Simulation summary

mBEEF gives a neutral Si vacancy (site 7 of 8) in SnSi8C (space group Cm) (30-atom cell, from the pure elements) (remark: doubtful: it includes the strain energy of another functional's geometry) a formation enthalpy of 1.10 eV.

PET-OMat-S (machine-learned potential) predicts that the neutral H_{i} defect in PdTa5 (space group P4/mmm, tetragonal) (vs. pure elements, 24 atoms/cell) has a formation enthalpy of -0.25 eV.

rMS-RPBEl predicts that the neutral V_{Mo} defect (next to 5 Ge and 5 Si) in Mo3Ge4Si2 (space group C2/m, monoclinic) (vs. pure elements, 27 atoms/cell) (remark: doubtful: it includes the strain energy of another functional's geometry) has a formation enthalpy of 3.22 eV.

DFT-LDA gives the neutral V_{Ni} defect (next to 4 Al, 4 Cu and 6 Ni) in Al2CuNi3 (space group P4/mmm, tetragonal) (vs. pure elements, 24 atoms/cell) (remark: doubtful: it includes the strain energy of another functional's geometry) a formation enthalpy of 1.42 eV.

r²SCAN+D3(BJ) gives the neutral V_{Ta} defect in WNb2TaS8 (space group P-6m2, hexagonal) (vs. pure elements, 48 atoms/cell) a formation enthalpy of 5.90 eV.

optB88-vdW predicts that the neutral V_{Sc} defect (14-fold site) in AgPd4Sc3 (space group R-3m, rhombohedral) (vs. pure elements, 32 atoms/cell) (remark: doubtful: it includes the strain energy of another functional's geometry) has a formation enthalpy of 2.63 eV.

r²SCAN predicts that the neutral Pd_{i} defect in Ni4Pd3IrSi8 (space group Cm, monoclinic) (vs. pure elements, 32 atoms/cell) has a formation enthalpy of 0.23 eV.

optB88-vdW predicts that the neutral V_{Ba} defect in GaAuBa (space group P213, cubic) (vs. pure elements, 24 atoms/cell) (remark: doubtful: it includes the strain energy of another functional's geometry) has a formation enthalpy of 2.65 eV.

r²SCAN+SOC gives the neutral H_{i} defect in Ga9Co2Ba (space group P6/mmm, hexagonal) (vs. pure elements, 24 atoms/cell) a formation enthalpy of 0.36 eV.

GGA-PBEsol gives a neutral S vacancy (next to 3 Cu and 1 In) in CuInS2 (space group R3m) (28-atom cell, from the pure elements) a formation enthalpy of 1.18 eV.

HSE06+D3(BJ) gives the neutral V_{S} defect (site 3 of 3) in ordered MoS1.5Te0.5 (space group P2/m, monoclinic) (vs. pure elements, 24 atoms/cell) (remark: doubtful: it includes the strain energy of another functional's geometry) a formation enthalpy of 3.86 eV.

GGA-PBEsol gives the neutral As_{Ga} defect (site 2 of 3) in Ga3BAs4 (space group P1, triclinic) (vs. pure elements, 32 atoms/cell) a formation enthalpy of 2.14 eV.